Simulation summary

| Crystal | Theory | Remark | VBO (film relative to the substrate) [eV] | CBO (film relative to the substrate) [eV] |
|---|---|---|---|---|
| GaSb(110)/AgInSe2(110) junction | r2SCAN+rVV10 with HSE06 band edges | not checked against measurements | 1.08 | 0.81 |